First-principles data

A Se dopant on an O site (site 3 of 3) in monoclinic Ba2WO3F4 [No. 9] (1 in 12) was studied in WC (remark: doubtful: it includes the strain energy of another functional's geometry), where its substitutional energy equals 5.0 eV.
Mg10Zn2Sc [P-1] (far pair) was studied in HSE06 (remark: doubtful: it includes the strain energy of another functional's geometry), where its pair interaction energy (negative = attractive) equals -0.058 eV.
Within HSE06, the hexagonal AuZn5(10-10) surface [No. 189] (8.2 Å film) is found to have an electron work function of 3.9 eV.
Within LDA, the orthorhombic Ti3MoPt(001) surface [No. 63] (8.8 Å film) is found to have a density of states within about 0.2 eV of the Fermi energy of 0.823 states/eV per atom.
Within PBEsol, a (001)-oriented film of CrAl2 (about 12 Å thick, with Mg for the outermost Al) is found to have a mean NN distance of 2.610 Å, a height difference Δz between the highest and lowest atoms of 10.74 Å and a shortest interatomic distance between a substituted site and the remainder of the film of 2.829 Å.
A Zn dopant on a Fe site in Rh2O3(II)-type Fe2O3 (1 in 16) was studied in r²SCAN, where its lattice constant a equals 7.510 Å, its b-axis lattice constant equals 5.076 Å, its unit-cell edge length c equals 5.235 Å, its average distance from the dopant site to its 6 nearest neighbors equals 2.113 Å and its ΔV/V (per-atom volumes) equals -0.412 %.
the tetragonal Mg2Zn3Te5(100) surface [No. 119] (8.8 Å film) was studied in HSE12, where its VBM depth below vacuum equals 6.2 eV.
Within optPBE-vdW, tetragonal NbSn2 [No. 140] is found to have a density of states within about 0.2 eV of the Fermi energy of 0.649 states/eV per atom.
A neutral Nb vacancy defect in rhombohedral Nb3W [No. 166] (32-atom cell) was studied in r²SCAN, where its mean outward relaxation of the nearest neighbours around the defect equals -0.093 Å and its maximum atomic displacement in the host lattice equals 0.122 Å.
Within PET-OMAD-S (machine-learned potential), Zr5TiC6 [C2/m] is found to have an E_form of -0.9 eV/atom.
Within PBEsol, the monoclinic RbHgF2Br(110) surface [No. 11] (7.8 Å film) is found to have an EA of 4.1 eV.
Within HSE06+D3, a 2D slab of hexagonal In2SeS [No. 186] (1 layer) is found to have a computed Eg of 2.5 eV.
A Se dopant on an O site in rhombohedral HfZr3O [No. 166] (1 in 7) was studied in HSE06, where its density of states within about 0.4 eV of the Fermi energy equals 0.527 states/eV per atom.
Within r²SCAN, the (110) surface of TiVMoCo [P4mm] (8.5 Å film) is found to have a computed Eg of 0.0 eV.
The (110) surface of Sn2GeSi [I-42d] (4.3 Å film, hydrogen-capped) was studied in r²SCAN+rVV10+SOC, where its VBM depth below vacuum equals 5.0 eV.
Within r²SCAN+D3(BJ), a 2D slab of rhombohedral CdAt2 [No. 166] (1 layer) is found to have a CBM effective mass of 0.41 m₀.